Simulation summary

We ran r²SCAN on NbFeSb in F-43m and found that its GH is 88.80 GPa, its VRH-averaged elastic modulus E is 228.8 GPa, its elastic constant C11 is 342.2 GPa, its elastic constant C12 is 98.55 GPa and its elastic constant C44 is 71.72 GPa. We ran PET-OMat-S (machine-learned potential) on BAlAsSb in No. 25 and found that its GH is 42.01 GPa and its VRH-averaged elastic modulus E is 106.2 GPa. When zinc blende titanium carbide is calculated with GGA-PBEsol, the GH is 33.89 GPa, the VRH-averaged elastic modulus E is 95.45 GPa, the elastic constant C11 is 194.5 GPa, the elastic constant C12 is 162.9 GPa and the elastic constant C44 is 56.08 GPa. Measurements on TiC (cubic, Fm-3m) find a shear modulus of 182 GPa (polycrystal, 293 K). Measurements on TiC (phase not stated) find a Young's modulus of 450 GPa (fibre, tensile). We ran GGA-PBE on In3GaSb4 in No. 215 and found that its GH is 20.78 GPa, its VRH-averaged elastic modulus E is 52.79 GPa, its elastic constant C11 is 57.30 GPa, its elastic constant C12 is 28.73 GPa, its elastic constant C44 is 26.72 GPa and its polycrystalline Poisson's ratio ν (Hill average) is 0.270. We ran SevenNet-l3i5 (machine-learned potential) on Pb5ZnS4Se2 in No. 12 and found that its GH is 14.55 GPa, its VRH-averaged elastic modulus E is 35.34 GPa, its polycrystalline Poisson's ratio ν (Hill average) is 0.214, its aggregate compressional wave velocity VP is 2.378 km s⁻¹, its shear sound speed (polycrystalline) is 1.434 km s⁻¹ and its Debye temperature derived from elastic moduli is 157.1 K. When InCu7O4 in No. 12 is calculated with GGA-PBEsol, the GH is 7.10 GPa, the VRH-averaged elastic modulus E is 20.76 GPa, the polycrystalline Poisson's ratio ν (Hill average) is 0.462, the aggregate compressional wave velocity VP is 4.001 km s⁻¹ and the shear sound speed (polycrystalline) is 1.069 km s⁻¹. We ran PET-MAD-S 1.6 (machine-learned potential) on SnCuPF in P4/mmm and found that its GH is 35.16 GPa, its VRH-averaged elastic modulus E is 90.82 GPa, its elastic constant C11 is 96.99 GPa, its elastic constant C12 is 38.82 GPa, its elastic constant C13 is 34.11 GPa and its elastic constant C33 is 320.1 GPa. We ran r²SCAN on AuCrO2 in No. 12 and found that its GH is 58.68 GPa, its VRH-averaged elastic modulus E is 158.8 GPa, its maximum site-projected spin moment is 2.415 μB, its polycrystalline Poisson's ratio ν (Hill average) is 0.353, its aggregate compressional wave velocity VP is 5.148 km s⁻¹ and its shear sound speed (polycrystalline) is 2.452 km s⁻¹.